Computed values

rigid-ion Morse (force field) run on MgZnGe2O6 (R3), -0.8% uniaxial strain along [11-20] finished: average volume per atom = 10 Å^3/atom